β-ZrF4 (-111) facet, reaction ZrCl* + F* + HCl(g) → ZrCl2* + HF(g) at a top Zr atom (originally bonded to 6 F), surface area of 1.80 nm² per cell; RPBE//r²SCAN+rVV10 (remark: not checked against measurements); ligand-uptake reaction energy: 0.73 eV
a-HfO2 with 6.7 F/nm², reaction Hf(acac)3* + F* + Sn(acac)2(g) → Hf(acac)4* + SnF(acac)(g) at a top Hf atom (originally bonded to 5 F and 1 O), surface area of 1.19 nm² per cell; HSE06-D3(BJ)//r²SCAN+rVV10 (remark: not checked against measurements; a state may be metastable; crowded by its periodic images; one patch of a glass that a learned potential made; the surface is metastable, as it has a lower form); ligand-uptake reaction energy: -0.07 eV
bare α-Al2O3(0001), reaction Al(CH3COO)* + CH3COOH(g) → Al(CH3COO)2* + H* (on O) at a top Al atom (originally bonded to 3 O), 1.37 nm² cell; RPBE//r²SCAN+rVV10 (remark: not checked against measurements); ligand-uptake reaction energy: -2.27 eV
amorphous AlF3 model, reaction Al(C2H5)* + F* + Zn(C2H5)2(g) → Al(C2H5)2* + ZnF(C2H5)(g) at a top Al atom (originally bonded to 5 F), surface area of 1.39 nm² per cell; r²SCAN+rVV10 (remark: not checked against measurements; a state may be metastable; one site of one small amorphous model); ligand-uptake reaction energy: 1.88 eV
bare wurtzite ZnO(10-10), reaction ZnCl2* + CH3CN(g) → ZnCl2(CH3CN)* at a top Zn atom (originally bonded to 3 O), 1.34 nm² cell; RPBE//r²SCAN+rVV10 (remark: not checked against measurements; a state may be metastable); ligand-uptake reaction energy: -0.41 eV
adsorbate-free α-Fe2O3(01-12), reaction Fe(acac)2* + Hacac(g) → Fe(acac)3* + H* (on O) at a top Fe atom (originally bonded to 5 O), surface area of 1.35 nm² per cell; r²SCAN+rVV10 (remark: not checked against measurements; a state may be metastable; crowded by its periodic images); ligand-uptake reaction energy: -1.73 eV
ZnF2(110) carrying one additional ZnF2 formula unit, reaction ZnCl* + F* + SiCl4(g) → ZnCl2* + SiFCl3(g) at the added Zn atom (originally bonded to 5 F), surface area of 1.65 nm² per cell; r²SCAN+rVV10 (remark: not checked against measurements); ligand-uptake reaction energy: -0.86 eV
F-terminated β-Ga2O3(010) (11.6 F/nm²), reaction Ga(acac)2* + F* + Sn(acac)2(g) → Ga(acac)3* + SnF(acac)(g) at a top Ga atom (originally bonded to 3 F and 2 O), surface area of 1.37 nm² per cell; HSE06-D3(BJ)//r²SCAN+rVV10 (remark: not checked against measurements; a state may be metastable; crowded by its periodic images; the surface is metastable, as it has a lower form); ligand-uptake reaction energy: 0.24 eV